First-principles data

Crystal; Space group; Theory; Mean atomic volume [Å³/atom]
SrNi3O4; Pm-3n; DFT-PBE; 10.9